First-principles data

- Ti diffusion along the Σ7 (0001) twist grain boundary in hcp Ru: RPBE (remark: the same calculation in r2SCAN missed its lab check) migration barrier of the pair of substitutional Ti and a vacancy on Ru sites (along [3-1-20]) 1.89 eV, migration barrier of the pair of substitutional Ti and a vacancy on Ru sites (along [-15-40]) 1.89 eV
- Ti diffusion along the coincidence interface of Ru(0001) with N-terminated TiN(111), matched at 16:13 surface cells, rotated by 13.9°, TiN strained by 0.3% and 0.3%: RPBE (remark: the same calculation in r2SCAN missed its lab check; an idealized interface) migration barrier of the pair of substitutional Ti and a vacancy on Ru sites (along [2-1-10]) 2.48 eV, migration barrier of the pair of substitutional Ti and a vacancy on Ru sites (along [01-10]) 2.48 eV